compound & symmetry & case & functional & remark & highest phonon wavenumber at q = 0 (without LO–TO splitting) [1/cm] \\
\hline
IrCuMg4 & P4/mmm & - & PET-OMAD-S (machine-learned potential) & without LO-TO splitting & 279 \\
Cl4 Na1 O1 Ta1 & C2 & -2.4% (100) biaxial strain, out-of-plane dimension fixed & HSE06+D3(BJ) & without LO-TO splitting & 579 \\
K1 Na1 S2 Zn1 & P3m1 & - & PET-OMat-S (machine-learned potential) & without LO-TO splitting & 312 \\
Cu2 Ga2 Ge1 O6 & C2/m & 9 GPa & GGA-PBEsol & without LO-TO splitting & 745 \\
ordered Cs$_{0.75}$Rb$_{1.25}$S & Pm & - & HSE & without LO-TO splitting & 182 \\
Ag2ZnI4 & I-4 & - & GGA-PBEsol & without LO-TO splitting & 180 \\
B1 In2 La1 Rh2 & P4/mmm & - & r²SCAN & without LO-TO splitting & 421 \\
MgZr2Al & P4/mmm & - & r²SCAN & without LO-TO splitting & 299 \\